r2SCAN predicts that trigonal Na$_3$ScBr$_6$ (P$\bar{3}$1c) has a theoretical density of 3.29 g/cc, a decomposition energy ΔE$_d$ (compound minus competing phases) of 6 meV per atom and a crystal binding energy relative to isolated atoms of 3.39 eV/atom.

r2SCAN predicts that monoclinic TaNbO$_4$ (C2/m) has a theoretical density of 8.07 g/cc, a decomposition energy ΔE$_d$ (compound minus competing phases) of 13 meV per atom and a crystal binding energy relative to isolated atoms of 7.16 eV/atom.

r2SCAN gives beta-silver metavanadate (Cm) a theoretical density of 5.51 g/cc, a decomposition energy ΔE$_d$ (compound minus competing phases) of -11 meV per atom and a crystal binding energy relative to isolated atoms of 5.07 eV/atom. Experimentally, AgVO3 (orthorhombic) has a density of 5200 kg/m³.

r2SCAN+U predicts that monoclinic CrF$_4$ (chromium tetrafluoride) (C2/c) has a theoretical density of 3.40 g/cc and a decomposition energy ΔE$_d$ (compound minus competing phases) of -11 meV per atom. As measured, CrF4 (amorphous) has a density of 2.89 g/cm³.

r2SCAN gives trigonal YCuSeS (P3m1) a theoretical density of 5.01 g/cc, a decomposition energy ΔE$_d$ (compound minus competing phases) of 3 meV per atom and a crystal binding energy relative to isolated atoms of 4.89 eV/atom.

r2SCAN predicts that orthorhombic LiPbCl$_3$ (Pnma) has a theoretical density of 4.66 g/cc, a decomposition energy ΔE$_d$ (compound minus competing phases) of 2 meV per atom and a crystal binding energy relative to isolated atoms of 3.32 eV/atom.

r2SCAN gives tetragonal Hf$_4$TiN$_4$ (I4/m) a theoretical density of 12.13 g/cc, a decomposition energy ΔE$_d$ (compound minus competing phases) of 53 meV per atom, a crystal binding energy relative to isolated atoms of 7.19 eV/atom and an electronic density of states at the Fermi level N(E$_F$) of 0.40 per eV per atom.

r2SCAN gives tetragonal TiTaC$_2$ (P4/mmm) a theoretical density of 9.85 g/cc, a decomposition energy ΔE$_d$ (compound minus competing phases) of -1 meV per atom, a crystal binding energy relative to isolated atoms of 7.87 eV/atom and an electronic density of states at the Fermi level N(E$_F$) of 0.29 per eV per atom.